Calculated properties

| Compound | Space group | System | Functional | Remark | Result |
|---|---|---|---|---|---|
| Si-site S at the coincidence heterointerface of NiSi2(111) and cubic (3C) SiC(111) with both surfaces terminated by Si | - | areal solute density 1/1.13 nm⁻², commensurate 9:13 surface cells, θ = 13.9°, ε(SiC) = 2.9%, 2.9% | DFT-r2SCAN | not checked against measurements; an idealized interface, with no sites tried inside the SiC; the conductor would break within itself first; includes a transfer of charge that parted faces wouldn't have | free-surface segregation energy from a substitutional site in bulk NiSi2 (negative if bound) (solute on the SiC fracture surface) -3.06 eV |
| fluorinated α-Al2O3(0001), with 5.1 terminal F and 5.1 bridging F per nm² | - | etch step *AlF2 + HF(g) → *AlF2-F + H (on 1 O) (HF splitting its H-F bond), supercell cross-section 1.37 nm² | RPBE//r²SCAN+rVV10 | not checked against measurements; a higher saddle may lie on the way | activation barrier (from the adsorbed state) 0.57 eV; transition-state energy (relative to the separated reactants) 0.32 eV |
| amorphous Si2N2O | - | reaction Si-N + H2 → Si-H + H-N of one molecule with one Si-N bond, at one 1.69 Å bond picked as typical, with the attacked Si bonded to 1 O and 3 N, and the leaving N to 3 Si at angles of 90° and 156° to the bond, at the transition state | r²SCAN+rVV10 | a learned potential made the glass; the attacked bond doesn't fully break | Bader charge of the attacked Si 3.10 e; Bader charge of the leaving N -2.14 e; Bader charge of the molecule's attacking H -0.57 e; Bader charge of the transferred H 0.39 e |
| pair of neutral Rb and Tc atoms in vacuum | - | most stable electronic state found, E = 0 for the dissociated atoms | scalar-relativistic LDA | not checked against measurements | interaction energy (1.4 Å apart) 32.25 eV; interaction energy (1.5 Å apart) 20.48 eV; interaction energy (1.6 Å apart) 12.54 eV; interaction energy (1.8 Å apart) 4.055 eV; interaction energy (2 Å apart) 0.839 eV; interaction energy (2.2 Å apart) -0.098 eV |
| F⁻-induced Si–N bond scission in Si(OH)3-NHSiH3 (a cluster representing silicon nitride) in water | - | no further explicit waters, etchant at 1 mol/L, associative path | B3LYP-D4/C-PCM | this method missed its lab check; with so few waters the separated reactants lie too high, so the etchant seems too reactive; ωB97M-V's Si-N barriers are far below those from measured etch rates | Gibbs energy rise at 25 °C (between the two points that set ωB97M-V's barrier) 79.3 kJ/mol |
| α-cristobalite SiO2(101) with 4.9 Si-H per nm² | - | recoil ejection of SiH from the surface, one run with SiH recoiling as a unit at an initial 23.13 eV along the outward normal, bound to the surface by 3 Si–O bonds, its Si starting 1.35 Å below the uppermost atom, 1.63 nm² supercell at 0 K | r²SCAN molecular dynamics | - | kinetic energy of the SiH along the normal (at 4.42 fs) 20.06 eV; kinetic energy of the SiH along the normal (at 9.01 fs) 14.37 eV; kinetic energy of the SiH along the normal (at 14.61 fs) 8.97 eV; kinetic energy of the SiH along the normal (at 21.82 fs) 5.71 eV; kinetic energy of the SiH along the normal (at 30.76 fs) 3.96 eV; kinetic energy of the SiH along the normal (at 42.21 fs) 2.50 eV |
| amorphous HfO2 surface with an OH density of 6.7 nm⁻² | - | reaction O-H* + Hf(MeCp)2Me(OMe) → O-Hf(MeCp)2(OMe)* + CH4 (Hf(MeCp)2Me(OMe) = methoxo(methyl)bis(methylcyclopentadienyl)hafnium) at a full inhibitor layer of bis(dimethylamino)dimethylsilane (bound by SiMe2(NMe2)2 + H* → SiC4H12N* + C2H7N; 1.7 per nm²), 1.19 nm² supercell, gas pressure 10 Pa | transition-state theory on optB88-vdW//r²SCAN+rVV10 | not checked against measurements; a surface atom is drawn up, over an unknown barrier; an unconfirmed saddle; one patch of a glass that a learned potential made; the separated products may be too high; with estimated vibrations | log10 of the net rate per site in s⁻¹, ignoring competing reactions (150 °C) -17.9; log10 of the net rate per site in s⁻¹, ignoring competing reactions (250 °C) -15.4; log10 of the net rate per site in s⁻¹, ignoring competing reactions (350 °C) -13.7 |
| antiparallel bilayer of PtSe2 with its upper layer shifted 5/12 of the cell's long diagonal from AbC CbA stacking | - | under a vertical pressure of 4 GPa, sites lettered from the bottom, anions in capitals, AbC AcB is at 1/3 | r²SCAN+rVV10 | not checked against measurements | energy (enthalpy) relative to AbC AcB stacking 33.90 meV per unit cell; interlayer spacing between the facing atomic planes 2.639 Å; electrostatic potential step (vacuum above minus below) 89.3 mV |
| single Al atom adsorbed on a free-standing 1H-MoS2 monolayer containing one substitutional Nb at one Mo site | - | - | r²SCAN+rVV10 | this method missed its lab check | binding energy (at its deepest site, against the free atom, positive if bound) 3.51 eV; energy relative to the free atom (at the transition state for passing through) 1.45 eV; energy relative to bulk Al (at its deepest site) 0.23 eV; energy relative to bulk Al (at the transition state for passing through) 5.19 eV; energy relative to an adatom on the pristine sheet (at its deepest site) -1.93 eV; energy relative to an adatom on the pristine sheet (at the transition state for passing through) 3.03 eV |
| amorphous In-Ga-Zn-O (In:Ga:Zn = 4:1:1) | - | O atom (of a hydroxyl; neighbours Ga at 1.96 Å (which has 4 O), In at 2.28 Å (5 O), In at 2.35 Å (5 O); H at 0.972 Å; 0.97 Å from the defect) at interstitial H (charge +1; as a hydroxyl; nearest metals Ga at 2.4 Å, In at 2.7 Å, In at 2.7 Å, Ga at 2.9 Å and Ga at 3.1 Å) | LAK on r²SCAN geometries | such values missed their lab check; a learned potential made the glass | quadrupole coupling C_Q of ¹⁷O -6.46 MHz; field-gradient asymmetry η 0.70 |
| OH-terminated a-MoO3 (4.1 OH/nm²) as a model for molybdenum native oxide | - | reaction O-H* + Hf(NMe2)4 → O-Hf(NMe2)3* + HNMe2 (Hf(NMe2)4 = tetrakis(dimethylamido)hafnium), 1.46 nm² supercell, gas pressure 10 Pa | transition-state theory on r²SCAN+rVV10 | not checked against measurements; a structure isn't fully relaxed; an upper limit; its electronic state is in doubt; one patch of a glass that a learned potential made; the path was followed in a higher electronic state | Arrhenius activation energy of desorption of the gaseous product (250 °C) 1.31 eV; log10 of the prefactor of desorption of the gaseous product in s⁻¹ (250 °C) 18.8; log10 of the rate constant of desorption of the gaseous product in s⁻¹ (250 °C) 6.2 |
| initially clean Al(111) after adsorption of 1.2 S atoms per nm² | - | 0.83 nm^2 surface supercell | RPBE//r²SCAN+rVV10 | r2SCAN+rVV10 missed its lab check on level shifts | work function 4.15 eV; change in work function from the unmodified surface 0.13 eV |
| beta-silicon nitride | - | Cr_Si, charge state 0, 2 unpaired spins | DFT-HSE06 | - | distance from Cr to N (the nearest N) 1.79 Å; stretching force constant between Cr and N (the nearest N) 18.5 eV/Å²; distance from Cr to N (the 2nd to 4th nearest N) 1.83 Å; stretching force constant between Cr and N (the 2nd to 4th nearest N) 14.9 eV/Å² |
| interstitial H near the interface of pseudomorphic Ge on Si(001) | - | 2.7 Å into the Si from interface 1, bonded to 1 Ge + 1 Si at charge +1, bonded to 1 Si at charge -1, Fermi level at the VBM of Ge, against H2 molecules | DFT-HSE06 | one site in one model; its depth differs with its charge; not checked against measurements | formation energy (charge +1) 1.79 eV |
| single Li atom on freestanding pristine monolayer InSe | - | TS for passing through the sheet | r²SCAN+rVV10 | - | distance from the sheet's mid-plane 0.40 Å; Bader charge of Li 0.88 e; shortest Li-In distance 2.69 Å; deformation energy of the sheet 0.44 eV |
| cleavage of adsorbed cyclo[CH(SiH3)CHCHCHCH] into adsorbed cyclopentadienyl and adsorbed SiH3 on the mixed Co/Si-terminated CoSi(100) surface | - | - | rev-vdW-DF2 | not checked against measurements | reaction energy (each species adsorbed separately) -0.30 eV |
| In(CH3)3 on bare Ti(0001) | - | coverage 0.84 per nm², reacted: split into InCH3 (on Ti) and 2 × CH3 (on Ti), 2 In-C bonds opened | rev-vdW-DF2 | the same calculation in r2SCAN+rVV10 missed its lab check; the program warned about an electronic state; other products may be lower | reactive adsorption energy from the gas (negative if exothermic) -4.87 eV |
| the aqueous cleavage of the Si-O bond of Si(C2H5)(OH)2-OSiH3 (a cluster model of a low-k film or a silane's monolayer) by HF | - | 3 further explicit waters, etchant at 1 mol/L, associative path | ωB97M-V/SMD//B3LYP-D4 | this method missed its lab check | Gibbs energy of the reactant complex relative to the separated reactants (25 °C) 22.1 kJ/mol; Gibbs energy of the first intermediate relative to the separated reactants (adduct, 25 °C) 70.1 kJ/mol; Gibbs energy of the second intermediate relative to the separated reactants (adduct, 25 °C) 46.5 kJ/mol; Gibbs energy of the product complex relative to the separated reactants (25 °C) 12.5 kJ/mol |
| fluorinated (111)-oriented slab of bixbyite In2O3 with 3.4 × 10¹⁴ fluorine atoms per cm² | - | reaction In* + 3 F* + NH3(g) → In vacancy + InF3(NH3)(g) at a top In atom (originally bonded to 3 O and 3 F), 1.78 nm^2 surface supercell | rev-vdW-DF2//r²SCAN+rVV10 | not checked against measurements | overall reaction energy per atom removed 4.14 eV |
| W substituting for Ta in amorphous TaC | - | mean of the per-site values | RPBE on r²SCAN geometries | not checked against measurements; a learned potential made the glass | substitution energy (against bulk W and bulk Ta) 1.07 eV |
| gaseous HfCl | - | name: hafnium monochloride | binary-encounter-Bethe (BEB) theory on Hartree-Fock orbitals with an ωB97M-V threshold | not checked against measurements; its ionization threshold is unsure; Hartree-Fock's electronic state may differ from DFT's | total electron-impact ionization cross section at 50 eV 8.95 Å²; total electron-impact ionization cross section at 70 eV 8.85 Å²; total electron-impact ionization cross section at 100 eV 8.18 Å²; total electron-impact ionization cross section at 200 eV 6.11 Å²; total electron-impact ionization cross section at 500 eV 3.44 Å²; total electron-impact ionization cross section at 1000 eV 2.05 Å² |
| gold | Fm-3m | freestanding (111) thin film (t = 3.1 nm), 13-atomic-layer film with current flowing along [1-21] at 300 K | PBEsol on rescaled r²SCAN geometries | not checked against measurements | ballistic conductance per width 33.7 G₀/nm; ballistic conductance per cross-sectional area 0.853 ×10¹⁵ S/m²; ratio to the bulk's ballistic conductance per area 0.966; ratio to the bulk's conductivity (at the same constant relaxation time) 0.947 |
| the gas-phase reaction SiH2Cl2 → SiCl2 + H2 | - | - | r²SCAN+rVV10//PBE0-D3(BJ) | not checked against measurements | reaction enthalpy at 298 K 156.6 kJ/mol |
| Ga vacancy with added H near the interface of amorphous Al2O3 on amorphous InGa3Zn2O8 | - | a-InGa3Zn2O8 side of interface 1, d = 2.2 Å | DFT-r2SCAN | one site in one model; not checked against measurements | binding energy (positive if bound) relative to interstitial H 5.5 Å into the amorphous InGa3Zn2O8 (Fermi level at the VBM of amorphous InGa3Zn2O8) 0.20 eV |
| polar orthorhombic (Pca21) HfO2 with uncompensated vacancies on 6.25% of the O sites | - | stress-free, Hf32O60 cell | DFT-PBEsol | not checked against measurements | mean static permittivity (at fixed strain) 23.2; mean optical permittivity 6.21; static permittivity along the long axis a (at fixed strain) 21.5; static permittivity along b (at fixed strain) 25.4; static permittivity along the polar axis c (at fixed strain) 22.7 |
| polar orthorhombic (Pca21) HfO2 with Sr on 3.12% of the cation sites and compensating vacancies on 1.56% of the O sites | - | (111) epitaxial film, biaxial strain of -2%, alloy modelled by one Hf31SrO63 SQS, spatially uniform switching via a tetragonal structure | DFT-PBEsol | not checked against measurements; the tetragonal structure is distorted | switching barrier 54.8 meV per formula unit; energy of the reversed state relative to the start, with the dopants left in place 37.1 meV per formula unit; spontaneous polarization (half the charge switched along c) 53.2 μC/cm² |
| gaseous RhF2(OH)⁻ | - | doublet, anion of: difluoro(hydroxo)rhodium | ωB97X-D3(BJ) | - | highest Hirshfeld spin population on one F atom 0.06; Hirshfeld spin population on the hydroxo ligand 0.11 |
| addition WOCl4(g) + HI(g) → W(OH)Cl4I(g) | - | - | r²SCAN-D4//ωB97X-D3(BJ) | not checked against measurements | reaction enthalpy at 298 K 29.2 kJ/mol |
| a-InGaZnO4 | - | In atom (with a share of the trapped electrons; neighbours O at 2.10, 2.18 and 2.20 Å; nearest metal Zn at 2.66 Å; 2.08 Å from the defect) at an O vacancy (charge 0; the missing O was bonded to 2 Ga and 1 Zn; nearest metals In at 2.1 Å, Zn at 2.1 Å, Ga at 2.2 Å, Ga at 2.9 Å and In at 3.2 Å) | DFT-r2SCAN | such values missed their lab check, which had only other elements; a learned potential made the glass | quadrupole coupling C_Q of ¹¹⁵In -277 MHz; field-gradient asymmetry η 0.54 |
| amorphous In-Ga-Zn-O (In:Ga:Zn = 2:1:2) | - | O atom (neighbours In at 2.07 Å (which has 5 O), In at 2.07 Å (4 O), In at 2.09 Å (6 O); 3.92 Å from the defect) at an O vacancy holding one H (charge 0; as H on metal; the missing O was bonded to 1 In, 1 Ga and 1 Zn; nearest metals Ga at 1.8 Å, Zn at 1.9 Å, In at 2.7 Å, Zn at 3.0 Å and Zn at 3.3 Å) | LAK on r²SCAN geometries | a learned potential made the glass; it may ionize in a larger cell; this form is never the stable one in HSE06 | net s spin on the atom (in its PAW sphere) 0.006 electrons; net p spin on the atom (in its PAW sphere) 0.050 electrons |
| hydroxylated anatase-phase TiO2(001) at a terminal OH density of 4.7 nm⁻² | - | etch step *Ti + *OH + HF(g) + HF(g) → *Ti-F + HF(g) + H2O(g) (HF turning OH into H2O, with a second HF as the proton's relay), 1.28 nm^2 surface supercell | rev-vdW-DF2//r²SCAN+rVV10 | not checked against measurements | activation barrier (from the adsorbed state) 0.43 eV; transition-state energy (relative to the separated reactants) -0.77 eV |
| CHCHCHCHCH* → CHCHCHCHC* + H* on Co(0001) | - | - | rev-vdW-DF2 | - | C-H distance in the transition state (breaking bond) 1.63 Å; magnitude of the transition state's imaginary frequency (rigid slab) 753 cm-1; net Bader charge on the adsorbate in the transition state -0.99 e; zero-point correction to the forward barrier -0.08 eV |